Calculated properties

Compound; Space group; Functional; Nearest-neighbour Au–Se distance [angstrom]; Nearest-neighbour Y–Se distance [angstrom]; Nearest-neighbour Ba–Se distance [angstrom]
BaYAuSe₃; No. 12; r2SCAN+rVV10; 2.59; 2.85; 3.16